According to hybrid DFT (HSE06), C1 In1 N1 Zr3 (P-3m1, #164) has a DOS within ~0.4 eV of EF of 0.311 states/eV per atom.

According to HSE06+D3(BJ), HgAt2 (P42/nmc) has a theoretical largest energy gap near the Fermi level of 1.127 eV and a theoretical energy separation between the highest filled and lowest empty states of 1.127 eV.

At the DFT-PBEsol level, As2 In3 P1 (Cmc2_1, #36) shows a bulk modulus of 58 GPa.

According to DFT-PBEsol, Mg1 Mn1 Pt1 Rh1(1 1 0) (F-43m, #216) (6.5 Å slab) has a DOS within ~0.2 eV of EF of 0.773 states/eV per atom, a spin polarisation in the vicinity of the Fermi level of 36.84 % and a largest on-site spin moment of 3.866 μB.